TiP in Fm-3m, started as rocksalt by r²SCAN => near-Fermi-level density of states (DOS, window half-width ≈ 0.4 eV) 0.604 states/eV per atom
Cu3S2Se in P-6m2, hexagonal, biaxial ε∥ = -3%, (0001) plane by GGA-PBEsol => near-Fermi-level density of states (DOS, window half-width ≈ 0.4 eV) 0.272 states/eV per atom, elastic strain energy 23.71 meV/atom, mean in-plane normal stress in the tension-positive convention -7.556 GPa
B6NSb5 in P3m1 by GGA-PBE => near-Fermi-level density of states (DOS, window half-width ≈ 0.4 eV) 0.093 states/eV per atom
Ta2SSe3 in R3m, rhombohedral, (0001) plane strained biaxially by +3%, remaining dimensions unchanged by DFT-LDA (remark: doubtful) => near-Fermi-level density of states (DOS, window half-width ≈ 0.4 eV) 0.619 states/eV per atom
Ta2W3MoN6 in Amm2, orthorhombic by GGA-PBE => near-Fermi-level density of states (DOS, window half-width ≈ 0.4 eV) 0.453 states/eV per atom
Cu3V2Sb4 in P63/mmc, hexagonal, -2.25% strain along [1-100], no Poisson relaxation by r²SCAN => near-Fermi-level density of states (DOS, window half-width ≈ 0.4 eV) 0.421 states/eV per atom, elastic strain energy 6.357 meV/atom, uniaxial stress (+ tensile, − compressive) -4.842 GPa
Pa3Sb4 in I-43d by GGA-PBEsol => near-Fermi-level density of states (DOS, window half-width ≈ 0.4 eV) 2.144 states/eV per atom
PdAs2 in Pa-3 by r²SCAN => near-Fermi-level density of states (DOS, window half-width ≈ 0.4 eV) 0.219 states/eV per atom, Voigt–Reuss–Hill shear modulus 63.21 GPa, aggregate Young's modulus Y (VRH) 161.5 GPa, elastic constant C11 250.1 GPa, elastic constant C12 56.33 GPa, elastic constant C44 47.18 GPa
Ti2SiGe3 in C222, orthorhombic, (001) plane strained biaxially by +2%, remaining dimensions unchanged by GGA-PBEsol (remark: doubtful: the average over energy may be far from the value at the Fermi level itself, and can even change the other way) => near-Fermi-level density of states (DOS, window half-width ≈ 0.4 eV) 0.370 states/eV per atom
Ti8N5 in P-4m2, tetragonal, biaxial ε∥ = -1.5%, (100) plane by r²SCAN => near-Fermi-level density of states (DOS, window half-width ≈ 0.4 eV) 0.536 states/eV per atom, elastic strain energy 5.658 meV/atom, mean in-plane normal stress in the tension-positive convention -5.257 GPa
Ni4B3 in C2/c, -1.5% biaxial strain in the (100) plane by GGA-PBEsol => near-Fermi-level density of states (DOS, window half-width ≈ 0.4 eV) 0.447 states/eV per atom
Nb5MoN6 in P-6m2, hexagonal, (0001) plane strained biaxially by +1.6%, remaining dimensions unchanged by GGA-PBEsol => near-Fermi-level density of states (DOS, window half-width ≈ 0.4 eV) 0.198 states/eV per atom, elastic strain energy 13.02 meV/atom, mean in-plane normal stress in the tension-positive convention 12.30 GPa
VWO5 in Pmn21, spins alternating (001) planes by GGA-PBE (remark: doubtful) => near-Fermi-level density of states (DOS, window half-width ≈ 0.4 eV) 0.171 states/eV per atom
MnNF in Pmn21, +2% uniaxial strain along [001] by GGA-PBEsol => near-Fermi-level density of states (DOS, window half-width ≈ 0.4 eV) 0.550 states/eV per atom, spin polarization near the Fermi level -34.25 %, largest local spin magnetic moment μ_spin 2.906 μB, elastic strain energy 0.807 meV/atom, uniaxial stress (+ tensile, − compressive) 1.381 GPa
Heusler MnNi2Sb by DFT-LDA => near-Fermi-level density of states (DOS, window half-width ≈ 0.4 eV) 0.596 states/eV per atom, spin polarization near the Fermi level -14.74 %, largest local spin magnetic moment μ_spin 3.239 μB
Ta3Mo3C4 in P3m1, trigonal by DFT-LDA => near-Fermi-level density of states (DOS, window half-width ≈ 0.4 eV) 0.478 states/eV per atom